First-principles data

Formula, Space group, Method, Remark, Result
NiRhWV, Pmmm, GGA-PBEsol, without LO-TO splitting, highest-frequency Γ mode without LO–TO splitting 278 cm^-1
In₃BP₃Sb, Amm2, HSE, -, theoretical lowest direct bandgap 0.988 eV; orientationally averaged effective hole mass (harmonic average) 0.154 m_e; Hill shear modulus 40.97 GPa; E_VRH 103.4 GPa; isotropic Poisson ratio (VRH) 0.262; empirically predicted hardness HV 6.186 GPa